compound	space group	case	theory	remark	result
B27 TiSi	-	(001) surface plane, 5.0-Å-thick slab	GGA-PBEsol	-	D(E) averaged from about 0.2 eV below to about 0.2 eV above EF 1.270 states/eV per atom
NbSSe	P6₃mc	-	LDA	-	D(E) averaged from about 0.2 eV below to about 0.2 eV above EF 0.866 states/eV per atom
Ta2TiC3	Immm	(001) surface, 14.0 Å film	LDA	-	D(E) averaged from about 0.2 eV below to about 0.2 eV above EF 0.336 states/eV per atom
TiTaSi₄	P2/c	(001) surface plane, 8.3-Å-thick slab	GGA-PBEsol	-	D(E) averaged from about 0.2 eV below to about 0.2 eV above EF 0.531 states/eV per atom
NbV	-	thin (010)-oriented layer, ~14 Å thick ({110} of the parent cubic lattice), outermost V replaced by Cr	GGA-PBEsol	-	D(E) averaged from about 0.2 eV below to about 0.2 eV above EF 1.423 states/eV per atom; spin polarization around the Fermi energy 0.22 %; largest single-site spin moment (m_max) 0.666 μ_B
Ni3Al2Sb2	Cm	(010) surface, 9.8 Å film	r²SCAN	-	D(E) averaged from about 0.2 eV below to about 0.2 eV above EF 0.486 states/eV per atom
cementite-type Pd₃P	-	(010) surface plane, 3.7-Å-thick slab	LDA	-	D(E) averaged from about 0.2 eV below to about 0.2 eV above EF 0.779 states/eV per atom
L10 NiAu	-	-	GGA-PBE	-	D(E) averaged from about 0.2 eV below to about 0.2 eV above EF 1.251 states/eV per atom; mean Fermi speed 2.778 10⁵ m/s; spin polarization around the Fermi energy -64.61 %; largest single-site spin moment (m_max) 0.339 μ_B
NiPS₃	C2/m	two-dimensional crystal, 2-layer-thick film	LDA	not the ground state	D(E) averaged from about 0.2 eV below to about 0.2 eV above EF 0.624 states/eV per atom; largest single-site spin moment (m_max) 0.002 μ_B
Ru₂PtNi	Cm	(010) surface plane, 8.0-Å-thick slab	LDA	-	D(E) averaged from about 0.2 eV below to about 0.2 eV above EF 1.534 states/eV per atom
WGe₂	I4/mmm	(110) surface plane, 14.0-Å-thick slab	GGA-PBE	-	D(E) averaged from about 0.2 eV below to about 0.2 eV above EF 0.573 states/eV per atom
CoPtNi	P3m1	-	GGA-PBEsol	-	D(E) averaged from about 0.2 eV below to about 0.2 eV above EF 1.137 states/eV per atom; mean Fermi speed 3.369 10⁵ m/s; spin polarization around the Fermi energy -69.83 %; largest single-site spin moment (m_max) 1.884 μ_B; Hill shear modulus 115.6 GPa; VRH-averaged elastic modulus E 300.1 GPa
C40 TaGe₂	-	(0001) surface plane, 13.6-Å-thick slab	GGA-PBE	-	D(E) averaged from about 0.2 eV below to about 0.2 eV above EF 0.635 states/eV per atom
IrCuAl₂	Cmme	-	GGA-PBE	-	D(E) averaged from about 0.2 eV below to about 0.2 eV above EF 0.083 states/eV per atom
HfTiN	Cmmm	(010) surface, 15.0 Å film	GGA-PBEsol	-	D(E) averaged from about 0.2 eV below to about 0.2 eV above EF 0.752 states/eV per atom
TaGaAs	C2	(001) surface plane, 4.5-Å-thick slab	GGA-PBEsol	-	D(E) averaged from about 0.2 eV below to about 0.2 eV above EF 0.510 states/eV per atom
LaHg2	P6/mmm	(11-20) surface, 5.0 Å film	revPBE	-	D(E) averaged from about 0.2 eV below to about 0.2 eV above EF 1.389 states/eV per atom
Zr₂NbCN₂	Imm2	-	r²SCAN	-	D(E) averaged from about 0.2 eV below to about 0.2 eV above EF 0.319 states/eV per atom
Al	-	thin (110)-oriented layer, slab thickness of about 7 Å	r²SCAN	-	D(E) averaged from about 0.2 eV below to about 0.2 eV above EF 0.374 states/eV per atom
TiNbO₄	Cmmm	(010) surface plane, 13.6-Å-thick slab	vdW-DF-C09	-	D(E) averaged from about 0.2 eV below to about 0.2 eV above EF 0.564 states/eV per atom
body-centered cubic Au	-	(111) surface plane, 12.4-Å-thick slab	GGA-PBE	-	D(E) averaged from about 0.2 eV below to about 0.2 eV above EF 0.275 states/eV per atom
Na₂Au	I4/mcm	(101) surface plane, 10.9-Å-thick slab	vdW-DF-cx	-	D(E) averaged from about 0.2 eV below to about 0.2 eV above EF 0.298 states/eV per atom
NbIrSi	Pnma	(001) surface plane, 10.9-Å-thick slab	GGA-PBEsol	-	D(E) averaged from about 0.2 eV below to about 0.2 eV above EF 0.701 states/eV per atom
ZrTiSi₂	Pmc2₁	(010) surface plane, 5.1-Å-thick slab	LDA	-	D(E) averaged from about 0.2 eV below to about 0.2 eV above EF 1.171 states/eV per atom
AgSn2	Fm-3m	-	GGA-PBE	doubtful	D(E) averaged from about 0.2 eV below to about 0.2 eV above EF 0.572 states/eV per atom; mean Fermi speed 9.918 10⁵ m/s
tetragonal FeTe	P4/nmm	sheet, 3 layers	LDA	-	D(E) averaged from about 0.2 eV below to about 0.2 eV above EF 0.838 states/eV per atom; spin polarization around the Fermi energy -5.61 %; largest single-site spin moment (m_max) 1.920 μ_B
marcasite-type NiSb₂	-	(010) surface plane, 12.7-Å-thick slab	LDA	-	D(E) averaged from about 0.2 eV below to about 0.2 eV above EF 0.528 states/eV per atom
TiAlAs	Fdd2	(010) surface, 11.1 Å film	PW91	-	D(E) averaged from about 0.2 eV below to about 0.2 eV above EF 0.703 states/eV per atom
TiVGe₄	F222	-	r²SCAN	-	D(E) averaged from about 0.2 eV below to about 0.2 eV above EF 0.424 states/eV per atom
bcc In	-	(110) surface plane, 10.8-Å-thick slab	PBEsol+SOC	-	D(E) averaged from about 0.2 eV below to about 0.2 eV above EF 0.525 states/eV per atom
TiGeSi	C2/c	(100) surface plane, 8.5-Å-thick slab	GGA-PBE	-	D(E) averaged from about 0.2 eV below to about 0.2 eV above EF 0.499 states/eV per atom
NbWO₄	Cmmm	-	r²SCAN	-	D(E) averaged from about 0.2 eV below to about 0.2 eV above EF 0.473 states/eV per atom